First-principles data

Crystal & Space group & System & Functional & Remark & E$_{surf}$ [J/m^2] \\
\hline
Sc5O7 & C2/m & (311) surface & r2SCAN & - & 1.1 \\
TaNbTc2 & Fm-3m & (210) surface & r2SCAN & - & 3.4 \\
HfVIr & Cmcm & (130) surface & r2SCAN & - & 2.6 \\
Hf2TiN3 & P-3m1 & (01-12) surface & r2SCAN & - & 1.6 \\
Pt$_{5}$CdP & P4/mmm & (111) surface & r2SCAN & perhaps lowered by a distortion & 1.5 \\
CeRhZn2 & Cmcm & (111) surface & r2SCAN & - & 1.3 \\
LiBiO$_{2}$ & P4/nmm & (001) surface & r2SCAN+rVV10 & - & 0.2 \\
NiCuZn$_{2}$ & P4/mmm & (001) surface, spin-unpolarized & r2SCAN & - & 1.4 \\
YRh$_{2}$Sn & I4/mmm & (112) surface & r2SCAN & - & 1.1 \\
NaAgTe & Pnma & (013) surface & r2SCAN+rVV10 & - & 0.5 \\
Pt$_{2}$CuIn & P4/mmm & (221) surface & r2SCAN & - & 1.5 \\
Be8Sn8BiAs12P3 & C2 & (10-1) surface & r2SCAN & - & 0.8 \\